Simulation summary

amorphous SiO2 with 4.1 OH per nm², O atom (in a molecule with no bond to the surface; bonded to C; one of 6 alike) of intact adsorbed W(CO)6, coverage 0.69 per nm² by r2SCAN ΔSCF on r2SCAN+rVV10 geometries (remark: its lab check passed, but had no case like this; one small patch, and a learned potential made the glass; the surface is metastable, as it has a lower form) → O 1s XPS peak position on a binding-energy scale zeroed at the adsorbate-free surface's vacuum level and calibrated with one measured line 539.13 eV, O 1s core-level shift with respect to the substrate line 0.92 eV, initial-state component of the O 1s binding energy shift with respect to the substrate line 1.73 eV, O 1s final-state shift vs. the substrate line -0.81 eV